Calculated properties

Ni(Me-amd)2 adsorbed on Al/Ni-terminated NiAl(110) precovered with 21.9 Ni per nm², 1.64 nm² cell, Me-amd: N,N'-dimethylacetamidinate / RPBE//rev-vdW-DF2 (remark: the same calculation in rev-vdW-DF2 missed its lab check on clean surfaces; the surface itself rearranges; may include the slab's own magnetism; the program warned about an electronic state; it binds differently on the clean surface) / change in adsorption energy from the clean surface (positive if weaker) -0.33 eV
H$_{2}$ on acac-precovered Rh(111) (2.5 acac/nm²), 1.57 nm² cell, acac: acetylacetonate / rev-vdW-DF2 (remark: this method missed its lab check on clean surfaces; it may split as it lands; the clean surface's cell may differ in width) / change in adsorption energy from the clean surface (positive if weaker) 0.12 eV
Ni(acac)2 adsorbed on Ni/Si-terminated NiSi(111) precovered with 2.6 H per nm², 1.54 nm² cell, acac: acetylacetonate / RPBE//rev-vdW-DF2 (remark: the same calculation in rev-vdW-DF2 missed its lab check on clean surfaces; it binds differently on the clean surface) / change in adsorption energy from the clean surface (positive if weaker) 0.44 eV
MoOI$_{2}$* on Si-precovered Mo(110), 14.3 Si nm⁻², 1.12 nm² cell / optB88-vdW//rev-vdW-DF2 (remark: the same calculation in rev-vdW-DF2 missed its lab check on clean surfaces; the surface itself rearranges; an adsorbed state may be short-lived) / change in adsorption energy from the clean surface (positive if weaker) 2.66 eV
Ir(acac)3 adsorbed on Ir(111) precovered with 1.9 acac per nm², 1.61 nm² cell, acac: acetylacetonate / rev-vdW-DF2 (remark: this method missed its lab check on clean surfaces; it binds differently on the clean surface) / change in adsorption energy from the clean surface (positive if weaker) 1.17 eV
chd adsorbed on Ru(0001) precovered with 1.9 (EtCp) per nm², 1.59 nm² cell, chd: 1,3-cyclohexadiene / rev-vdW-DF2 (remark: this method missed its lab check on clean surfaces; the clean surface's cell may differ in width) / change in adsorption energy from the clean surface (positive if weaker) 0.35 eV
acac adsorbed on Al-terminated θ-CuAl2(001) precovered with 10.9 O per nm², 1.83 nm² cell, acac: acetylacetonate / optB88-vdW//rev-vdW-DF2 (remark: the same calculation in rev-vdW-DF2 missed its lab check on clean surfaces; the surface itself rearranges; the layer rearranges into a higher form than its reference, and a lower one may exist; an adsorbed state may be short-lived; the layer has a lower arrangement that the search missed; the clean surface's cell may differ in width) / change in adsorption energy from the clean surface (positive if weaker) -0.43 eV
Mo(N(CH3)2)2 adsorbed on Si-terminated tetragonal MoSi2(112) precovered with 14.5 Si per nm², 1.65 nm² cell / r²SCAN+rVV10//rev-vdW-DF2 (remark: the same calculation in rev-vdW-DF2 missed its lab check on clean surfaces; the surface itself rearranges; the search may have missed a lower arrangement of the layer; the clean surface's cell may differ in width) / change in adsorption energy from the clean surface (positive if weaker) 1.69 eV
atomic H adsorbed on Si-terminated CoSi2(111) precovered with 4.0 (Cp) per nm², 1.49 nm² cell / RPBE//rev-vdW-DF2 (remark: the same calculation in rev-vdW-DF2 missed its lab check on clean surfaces; the clean surface's cell may differ in width) / change in adsorption energy from the clean surface (positive if weaker) -0.06 eV
RuCp2 adsorbed on Al-terminated RuAl(100) precovered with 14.9 Al per nm², 1.61 nm² cell / RPBE//rev-vdW-DF2 (remark: the same calculation in rev-vdW-DF2 missed its lab check on clean surfaces; the layer is metastable; it binds differently on the clean surface) / change in adsorption energy from the clean surface (positive if weaker) 0.29 eV